DFT results

According to rev-vdW-DF2, the reaction Mo(C6H6)2* → Mo(cyclo[CCHCHCHCHCH])(C6H6)* + H* on Mo(110) precovered with 4.6 O per nm² (simulation cell of 1.75 nm² in the surface plane) (remark: this method missed its lab check on clean surfaces' barriers; any barrier to entering the layer is left out) has an energy of the activated complex relative to the reactant in the gas phase of -1.15 eV. At the rev-vdW-DF2 level, the reaction Ru(EtCp)(dmpd)* → Ru(CH3C(CH)CHC(CH2)CH3)(EtCp)* + H* on Ru(0001) precovered with 0.6 dmpd per nm² (1.59 nm² cell, dmpd: 2,4-dimethylpentadienyl) (remark: this method missed its lab check on clean surfaces' barriers; any barrier to entering the layer is left out) shows an energy of the activated complex relative to the reactant in the gas phase of -0.78 eV. According to rev-vdW-DF2, the reaction Rh(acac)(cod)* → Rh(cyclo[CH2CH2CHCHCH2CHCHCH])(acac)* + H* on Rh(111) precovered with 5.1 H per nm² (1.57 nm² cell, acac: acetylacetonate, cod: 1,5-cyclooctadiene) (remark: this method missed its lab check on clean surfaces' barriers; any barrier to entering the layer is left out) has an energy of the activated complex relative to the reactant in the gas phase of -1.74 eV.